Simulation summary

Task: estimate the r²SCAN result for the Σ51 (551)[1-10] symmetric tilt grain boundary in fcc Cu (elongated normal to the grain boundary at 0 K with transverse dimensions constrained, 48-site bicrystal of least width 2.5 Å, boundaries separated by 12 Å, 450 eV plane-wave cutoff, strain based on the clean bicrystal's length, positive values tensile).
Answer: normal stress (at 0% strain) -0.4 GPa, normal stress (at 3% strain) 5.3 GPa, normal stress (at 6% strain) 9.8 GPa, normal stress (at 9% strain) 13.2 GPa, normal stress (at 12% strain) 15.8 GPa and normal stress (at 15% strain) 17.3 GPa